Computed values

parallel bilayer of BN midway between Ab Bc and Ab Ca stacking, at 0.5 GPa vertical pressure, sites listed from the bottom up, capitals for anions by HSE06-D3(BJ) on r²SCAN+rVV10 geometries (remark: not checked against measurements; sensitive to the layer spacing, which this method didn't relax) => energy (enthalpy) relative to Ab Bc stacking 4.21 meV per unit cell